[transition-state theory on r²SCAN+rVV10] amorphous SiO2 with 4.1 OH/nm², reaction [C2H3O2]* + Ru(dmbd)(CO)3 → [C2H3O2]Ru(dmbd)(CO)2* + CO (Ru(dmbd)(CO)3 = tricarbonyl(2,3-dimethylbutadiene)ruthenium) at a full inhibitor layer of acetic acid (bound by AcOH + OH* → C2H3O2* + H2O; 3.4 per nm²), less one molecule per cell,, 1.45 nm² cell, gas at 10 Pa (remark: not checked against measurements; one patch of a glass that a learned potential made; the slab has a lower form; with estimated vibrations): Arrhenius activation energy of desorption of the gaseous product (250 °C) = 0.15 eV, log10 of the prefactor of desorption of the gaseous product in s⁻¹ (250 °C) = 12.8, log10 of the rate constant of desorption of the gaseous product in s⁻¹ (250 °C) = 11.4